Calculated properties

With DFT-PBEsol, we obtain for Pt replacing Ir (site 1 of 2) in Al$_2$CuIr$_2$MnZr$_2$ (P$\bar{4}$m2) (sublattice concentration 1/8) a substitution energy of -0.1 eV.

Calculations on Si replacing As (site 2 of 3) in ordered InP$_{0.2}$As$_{0.6}$Sb$_{0.2}$ (C2) (sublattice concentration 1/9) with DFT-r2SCAN yield a substitution energy of 1.8 eV.

With r2SCAN+rVV10, we obtain for Ag replacing Rh in PtRh$_2$Zr$_5$ (Fmmm) (sublattice concentration 1/8) (remark: doubtful: it includes the strain energy of another functional's geometry) a substitution energy of 1.9 eV.

Calculations on Zn substituting for Cd (site 1 of 8) in Cd4S3Se (R3m) (1 in 24) with DFT-r2SCAN yield a substitution energy of -0.2 eV.

With DFT-HSE06, we obtain for Na replacing Al in purple plague (AuAl$_2$) (sublattice concentration 1/32) (remark: doubtful) a substitution energy of 1.4 eV.

With PET-OMat-S (machine-learned potential), we obtain for Ba substituting for Sr in cubic SrTiO3 (Pm-3m) (1 in 8) a substitution energy of 0.4 eV.

With MACE-MPA-0 (machine-learned potential), we obtain for Cu replacing Zn in BiZnAg (C2/m) (sublattice concentration 1/8) a substitution energy of 0.0 eV.

Calculations on I replacing Te in ordered YTe$_{0.5}$Se$_{0.5}$ (P4mm) (sublattice concentration 1/8) with DFT-HSE06 yield a substitution energy of 1.3 eV.

Calculations on In replacing Mg (site 2 of 2) in Zn$_3$CdMg$_2$Te$_6$ (P1) (sublattice concentration 1/4) with r2SCAN+rVV10 (remark: doubtful: it includes the strain energy of another functional's geometry) yield a substitution energy of 2.1 eV.

With MACE-MPA-0+D3(BJ) (machine-learned potential), we obtain for Sb replacing S (next to 1 Hg and 3 Zn) in Zn$_3$HgCd$_2$S$_6$ (P3m1) (sublattice concentration 1/18) a substitution energy of 2.2 eV.

With DFT-r2SCAN, we obtain for Si substituting for Ga (site 2 of 3) in InGaN2 (Pm) (1 in 6) a substitution energy of -0.5 eV.

Calculations on Se replacing S in TlRbS (P3m1) (sublattice concentration 1/9) with DFT-PBEsol yield a substitution energy of 0.0 eV.